a learned potential (on structures that it relaxed and DFT didn't) predicts that Ba3Sc2WO9 (P-3m1) (ion: H, by: interstitial, directions: 1) has a hydrogen interstitial migration energy along the most favorable pathway (machine-learning potential) of 0.36 eV.